DFT-PBEsol run on ScGaW3O12 (#198) finished: formation energy = -2.34 eV/atom
DFT-r2SCAN run on Ni2PtGa3 (#164), no spin finished: density = 11.13 g/cm³, cohesive energy = 4.29 eV/atom, states at Fermi level = 0.389 per eV per atom
rev-vdW-DF2 run on Ga6SnO10F2 (#12) finished: volume = 11.6 Å³/atom
DFT-r2SCAN run on CaHfN2 (#166), (10-14) facet (remark: on (10−14), N next to Ca, H to N) finished: energy of NH3's fragments side by side in r2SCAN = -0.92 eV
DFT-r2SCAN run on MgPt2 (Fd-3m) finished: density = 13.33 g/cm³, energy above competing phases = 142 meV/atom, cohesive energy = 4.94 eV/atom, states at Fermi level = 0.65 per eV per atom
r2SCAN+rVV10 run on SnGe5 (#2), (0 0 1) facet finished: surface energy = 1.16 J/m2
DFT-r2SCAN run on TaMo2Sb (P4/nmm) finished: net magnetic moment = 0.00 μB/atom
DFT-r2SCAN run on Pd9Zn9Si2 (I4mm) finished: energy above competing phases = 29 meV/atom, states at Fermi level = 0.28 per eV per atom
DFT-r2SCAN run on LiZnAsS4 (I-4) finished: net magnetic moment = 0.00 μB/atom
HSE06+D3 run on W4Sb(N2)(N3)23 (#1) finished: formation energy = 0.68 eV/atom
DFT-HSE06 run on Ca2MgTeO6 (#146) finished: theoretical least direct gap = 5.61 eV, density = 4.31 g/cm³, energy above competing phases = 45 meV/atom
RPBE run on CoSnIrTe2S (#4), (0 0 1) facet finished: adsorption energy of C by RPBE = 3.58 eV